DFT results

- SrCrMn2F8 (space group Cmmm): r²SCAN (remark: not the ground state) largest spin moment on one atom 4.424 μB
- Zr4InGeN2 (space group P-6m2), neutral In vacancy, 32-atom cell, from the pure elements: GGA-PBEsol (remark: doubtful) defect formation energy 2.7 eV
- Mg3Ta2TiOs6 (space group Cmmm): GGA-PBEsol density of states within about 0.4 eV of the Fermi level 0.736 states/eV per atom, shear modulus (Hill average) 98.32 GPa, Young's modulus (Hill average) 254.0 GPa, highest zone-centre vibration of the computed cell 350.4 cm⁻¹, energy of mixing from MgTaOs2 and MgTiOs2 in the P4/mmm structure -3.867 meV/atom, Poisson's ratio (Hill average) 0.292
- (010) orthorhombic MnRhP surface (space group Pnma, orthorhombic), d_slab = 7.2 Å: r²SCAN calculated band gap 0.0 eV